Calculated properties

- gallium(III) arsenide (GaAs) (space group F-43m), Te on As's site at the As core of the Lomer edge dislocation, Burgers vector 1/2⟨110⟩, line along ⟨110⟩, glide plane (001), core structure: 5/7 ring, one defect per 16.0 Å of line: r²SCAN (remark: the crystal between the cell's cores is strongly sheared) distance from Te to its nearest atom (at the core, charge +1) 2.63 Å, Löwdin charge of Te (at the core, charge +1) 0.26 e, distance of its best site from the core's centre (charge +1) 8.9 Å, excess Voronoi volume of its best site in the clean core (charge +1) 2.0 %
- germanium (Ge) (space group Fd-3m), Te on Ge's site at the 30° Shockley partial, Burgers vector 1/6⟨112⟩, line along ⟨110⟩, glide plane (111), core structure: glide set, with its core atoms paired along the line, one defect per 16.1 Å of line: r²SCAN distance from Te to its nearest atom (at the core, charge 0) 2.62 Å, Löwdin charge of Te (at the core, charge 0) 0.27 e, distance of its best site from the core's centre (charge 0) 1.0 Å, excess Voronoi volume of its best site in the clean core (charge 0) 1.7 %